DFT results

DFT (PBEsol) gives La2Ir2ZnPd (C2/m) a volume of 18.7 Å³ per atom. DFT (PBEsol) gives the RhWV2 (1 1 0) surface (P4/mmm) (8.6 Å film) a surface energy of 2.78 J/m².